| compound | symmetry | functional | ΔHf [eV per atom] |
|---|---|---|---|
| K3VO4 | P6_3 | r²SCAN | -2.30 |
| ZrNi2Cu3 | Imm2 | r²SCAN | -0.23 |
| ZnInAl4As5Te | Pmn2_1 | r²SCAN | -0.56 |
| Ni3SnSb | P-6m2 | r²SCAN | -0.15 |